Computed values

Task: estimate the DFT (PBE) result for ordered ZnSe₀.₅Te₀.₅ [P3m1].
Answer: bulk modulus B0 48 GPa

Task: estimate the SevenNet-0 (machine-learned potential) result for Ge₁₁C [P3m1] (remark: without LO-TO splitting).
Answer: highest Γ-point phonon frequency 537 cm⁻¹